First-principles data

## Pca2_1 Hf0.5Zr0.5O2 (001) slab in vacuum (6 cation layers), c is the polar axis, cation planes alternate between Hf and Zr, top and bottom surfaces each gain 2 NH3 per cell (26 Å²), face names follow the as-cut polarization
r2SCAN+rVV10 results
remark: not checked against measurements; the film left that phase as it relaxed, and what it became depends on the search
interlayer relaxation between cation layers 5 and 6 relative to the bulk (numbered from the positive polar surface): -10.1 %